DFT results

We ran DFT (PBEsol) on Al₃PdSc₂ [R3̄m] and found that its calculated E_gap is 0.00 eV.

We ran DFT (r2SCAN) on CaZnPH [R-3m] and found that its formation enthalpy is -0.84 eV/atom.

We ran DFT (r2SCAN) on MgZnHg4Se4Te2 [Cm] (at 2 GPa) and found that its volume is 28.5 Å³ per atom.

When Ga₅As₂Sb₃ [R3m] is calculated with rMS-RPBEl (remark: doubtful: it includes the strain energy of another functional's geometry), the formation enthalpy is -0.19 eV/atom.